Compound  Space group  Theory  Remark  Result  measured
MoSiC2  No. 156  vdW-DF  -  mean Fermi velocity ⟨vF⟩ 3.539 10⁵ m/s  -
InAlNSb  No. 160  GGA-PBE  doubtful  mean Fermi velocity ⟨vF⟩ 4.350 10⁵ m/s  -
B2 CoFe  No. 221  GGA-PBEsol  -  mean Fermi velocity ⟨vF⟩ 3.688 10⁵ m/s; DOS spin polarization near EF -58.34 %; maximum local spin moment 2.720 μB  ordered moment 2.9 μB (for Fe)
TeS3  No. 229  RPBE  doubtful  mean Fermi velocity ⟨vF⟩ 11.02 10⁵ m/s  -
LaCo2Ge  No. 166  r²SCAN  -  mean Fermi velocity ⟨vF⟩ 2.815 10⁵ m/s  -
ZrN  No. 194  LDA  doubtful  mean Fermi velocity ⟨vF⟩ 4.795 10⁵ m/s  -
RhAl3  No. 221  GGA-PBEsol  doubtful  mean Fermi velocity ⟨vF⟩ 5.994 10⁵ m/s  -
NbRu2Ti  Fm-3m  GGA-PBEsol  -  mean Fermi velocity ⟨vF⟩ 3.422 10⁵ m/s  -
Ac  Fm-3m  r²SCAN  doubtful  mean Fermi velocity ⟨vF⟩ 3.640 10⁵ m/s  -
Heusler FeCo2Ge  No. 225  GGA-PBEsol  -  mean Fermi velocity ⟨vF⟩ 2.754 10⁵ m/s; maximum local spin moment 2.829 μB  -
hcp Re  -  r²SCAN+SOC  doubtful  mean Fermi velocity ⟨vF⟩ 4.721 10⁵ m/s  -
TaTiSi2  No. 65  WC  doubtful  mean Fermi velocity ⟨vF⟩ 4.428 10⁵ m/s  -